| formula | symmetry | case | functional | result | lab value |
|---|---|---|---|---|---|
| AgMgRhF6 | P-31c | - | DFT-r2SCAN | in-plane (ab) electron effective mass 9.6 m_e; electron effective mass along the c axis 4.6 m_e | - |
| RhSi | Pnma, No. 62 | - | DFT-r2SCAN | E_form -0.85 eV/atom | RhSi (P213): formation enthalpy -122.17 kJ/mol |
| Mn₄SnH₂Si₄B₂O₁₈ | P1̄, No. 2 | - | r²SCAN+U | electric field gradient V_zz at B -0.37 ×10²¹ V/m²; η of the EFG at B 0.52; B quadrupolar coupling constant C_Q (absolute value) 0.367 MHz; highest-frequency B NQR line 0.191 MHz | - |
| RbNa₃Be₄Cl₁₂ | R32, No. 155 | - | r²SCAN+rVV10 | electron density-of-states effective mass 0.46 m_e; N_c at 300 K 7.8e+18 per cm³; CB1–CB2 separation 0.73 eV; DOS effective mass m*_DOS (holes) 12 m_e; N_v at 300 K 1.1e+21 per cm³; E(VB) − E(VB−1) 0.11 eV | - |
| Ni2Ru2Rh | C2/m | 99Ru Mössbauer spectrum | DFT-r2SCAN | ⟨δ⟩ relative to Ru metal 0.00 mm/s | - |
| Mg2Ni3Si | P63/mmc | - | DFT-r2SCAN | average Bader charge of Mg 1.59 e; average Bader charge of Ni -0.97 e; average Bader charge of Si -0.27 e | - |
| MnNi₆Al | P4/mmm, No. 123 | - | DFT-r2SCAN | E_form -0.30 eV/atom | - |
| Sc₃Ti | Pmm2, No. 25 | - | DFT-r2SCAN | Fermi-level density of states 1.04 per eV per atom | - |